Simulation summary

| Formula | System | Functional | Remark | log10(k1/s⁻¹), forward step, T = 200 °C | log10(k1/s⁻¹), forward step, T = 300 °C | log10(k1/s⁻¹), forward step, T = 400 °C |
|---|---|---|---|---|---|---|
| dissociation of adsorbed H2 into 2 adsorbed H atoms on Mo(321) at an I precoverage of 6.3 nm⁻² | 1.11 nm² cell | harmonic transition-state theory on rev-vdW-DF2 | this method missed its lab check on clean surfaces' barriers; an adsorbed state may be short-lived; getting through the layer probably has a higher barrier; the saddle is mainly another motion than the bond's breaking | 8.9 | 8.9 | 9.0 |
| conversion of adsorbed Si2H6 to 2 SiH3 adsorbates on acac/Ir(111) at a surface ligand density of 3.1 nm⁻² | 1.61 nm² cell, acac: acetylacetonate | harmonic transition-state theory on RPBE//rev-vdW-DF2 | it may split as it lands; the layer has a lower arrangement that the search missed; the layer rearranges into a higher form than its reference, and a lower one may exist; the search may have missed a lower arrangement of the layer; the path may rise further; only an estimate, as no saddle converged; the reactant is unbound in this method, so this means little | -5.4 | -2.6 | -0.6 |